Computed values

| Crystal | Symmetry | Method | Remark | ΔE$_{mix}$ vs. C2/m Y$_2$Mn$_2$Ga$_2$B and C2/m Y$_2$Ti$_2$Ga$_2$B [meV/atom] |
|---|---|---|---|---|
| Y$_2$TiMnGa$_2$B | Cm, #8 | DFT-LDA | doubtful: it includes the strain energy of another functional's geometry | 55.57 |